Simulation summary

Calculations on MgZn2S3 (C222) with PBEsol yield a theoretical density of 3.426 g cm⁻³, an avg. NN distance rNN of 2.346 Å, a length of lattice vector a of 5.449 Å, a b-axis lattice constant of 16.36 Å and a c-axis length of 5.465 Å. With HSE06, we obtain for Ca3Sc3Ge2TaO14 (P321) a theoretical density of 4.315 g cm⁻³, an avg. NN distance rNN of 1.933 Å, a length of lattice vector a of 8.275 Å, a c-axis length of 5.226 Å and a Ge-site bond length averaged over the 4 nearest neighbours of 1.755 Å. With r2SCAN, we obtain for W4PdGaS8 (F-43m) a theoretical density of 7.596 g cm⁻³, an avg. NN distance rNN of 2.286 Å, a length of lattice vector a of 10.07 Å and a Pd-site bond length averaged over the 4 nearest neighbours of 2.191 Å. With HSE06, we obtain for K4NiPdSe4 (C2/m) a theoretical density of 3.965 g cm⁻³, an avg. NN distance rNN of 2.783 Å, a length of lattice vector a of 10.42 Å, a b-axis lattice constant of 7.445 Å, a c-axis length of 7.354 Å and a conventional unit-cell parameter β of 110.6 °. With r2SCAN, we obtain for In3Ga4BAs8 (P3m1) a theoretical density of 5.386 g cm⁻³, an avg. NN distance rNN of 2.437 Å, a length of lattice vector a of 4.040 Å, a c-axis length of 26.91 Å and a mean first-shell distance ⟨R⟩ for the As site of 2.495 Å. With PBEsol, we obtain for Al3NbO7 (Pnma) a theoretical density of 3.436 g cm⁻³, an avg. NN distance rNN of 1.759 Å, a length of lattice vector a of 7.378 Å, a b-axis lattice constant of 9.768 Å, a c-axis length of 7.667 Å and a mean first-shell distance ⟨R⟩ for the Al site of 2.262 Å. Calculations on Ir2Co8NiRu (C2) with PBEsol yield a theoretical density of 12.44 g cm⁻³, an avg. NN distance rNN of 2.483 Å, a length of lattice vector a of 8.323 Å, a b-axis lattice constant of 7.560 Å, a c-axis length of 4.378 Å and a conventional unit-cell parameter β of 100.0 °. With r2SCAN, we obtain for WAlSe4 (C2/m) a theoretical density of 6.702 g cm⁻³, an avg. NN distance rNN of 2.450 Å, a length of lattice vector a of 11.46 Å, a b-axis lattice constant of 7.088 Å, a c-axis length of 6.484 Å and a conventional unit-cell parameter β of 97.69 °.